Ti substituting for Co at the B20 CoSi(001)/O-terminated α-quartz SiO2(0001) coincidence interface, one solute per 1.54 nm² of interface, lattice-matched at 8:7 surface cells with a 0° twist, mismatch strain of 2.9% and 1.8% taken up by SiO2 / DFT (PBEsol) (remark: not checked against measurements; an idealized interface, with no sites tried inside the SiO2; the partner has distorted; the host has moments that may be an artifact; the interface was relaxed in a higher electronic state) / solute binding energy at the most stable site relative to a substitutional site in bulk CoSi, negative if bound: -3.46 eV